Calculated properties

| formula | space group | method | formation energy [eV/atom] |
|---|---|---|---|
| LuTiRu2 | Fm-3m | GGA-PBEsol | -0.5 |
| K$_{4}$I$_{3}$F | Pm$\bar{3}$m | PBE+D3(BJ) | -2.0 |